DFT results

[r²SCAN] P-4m2 phase of InAlP2 with tin substituted for 3.12% of its indium atoms (3.4×10²⁰ dopants per cm³), neutral dopants periodically arranged in the ordered alloy, cell fixed to the undoped r2SCAN one, site point group -42m (remark: not checked against measurements): mean NN distance d_NN of Sn = 2.569 Å, Sn offset from the regular lattice position = 0.00 Å, mean bond distance between the atom to be replaced and its first neighbours in the perfect host crystal = 2.538 Å